First-principles data

* Ta₄HfC₅ (I4/m): WC density of electronic states g(E) within roughly 0.4 eV on either side of the Fermi level 0.293 states/eV per atom
* CrCu₂S₄, Au_Cu defect in a sheet, 1 out of 8: r2SCAN+rVV10 ΔE_sub 1.24 eV
* Rh₂O₃ (Pbcn), (100) face, 7.2 Å thick film: r²SCAN γ_surf 1.57 J m⁻²
* BaCuBi (P-6m2), neutral Bi vacancy, 24-atom cell, from the pure elements: optB88-vdW energy of formation 3.42 eV
* VTiZrN₄ (Cmc2₁): PET-OMat-S (machine-learned potential) formation enthalpy -1.35 eV/atom
* Sn₂AgCu₅Sb₂ (Pm): r²SCAN bulk modulus B0 91 GPa
* AlB2-type ScB₂ (P6/mmm), Cl_B defect, 1 out of 16: PBEsol ΔE_sub 2.68 eV
* beta-K2SO4-type Ba₂SiO₄, Sc_Ba defect (20-fold site), 1 out of 8: PBEsol calculated max. energy gap near EF 3.229 eV, calculated energy of the lowest unoccupied state relative to the highest occupied state 0.652 eV
* chalcopyrite GaAgSe₂, Ru_Ga defect, 1 out of 10: LDA (remark: doubtful: it includes the strain energy of another functional's geometry) ΔE_sub 2.78 eV
* AgAu₂PdCa₄ (R3̄m), (112̄0) face, 12.6 Å thick film: r²SCAN calculated Eg 0.00 eV
* W₃Te₄, film, in (101̄1) orientation,, t ≈ 14 Å, outermost Te atoms replaced with S: PBEsol average nearest-neighbor distance 2.631 Å, vertical distance between the top and bottom atoms 11.72 Å, distance from a substituent to the closest unsubstituted atom of the slab 2.402 Å
* AlRuTi₆C₄ (P6̄m2), neutral Va_Ti defect (site 3 of 3), supercell size: 48 atoms: HSE06 density of electronic states g(E) within roughly 0.4 eV on either side of the Fermi level 0.308 states/eV per atom
* Ti₂C (I4₁/amd), O_C defect, 1 out of 8: MGGAC density of electronic states g(E) within roughly 0.4 eV on either side of the Fermi level 0.570 states/eV per atom
* La2Ag2O5 (C2/m), Hg substituting for Ag, 1 in 8: r²SCAN unit cell dimension a 13.08 Å, lattice constant b 4.217 Å, length of lattice vector c 5.317 Å, average nearest-neighbor distance at the 4-coordinate dopant site 2.246 Å, change in cell volume per atom 0.427 %
* Sr₂SeBr₂ (R3̄m): vdW-DF-C09 lowest optical phonon frequency at Γ (imaginary shown as negative) 59.00 cm^-1
* Al₂GaPSb₂ (Cm), (010) face, 10.5 Å thick film: r2SCAN+D3(BJ)-ATM valence band maximum below the vacuum level 5.20 eV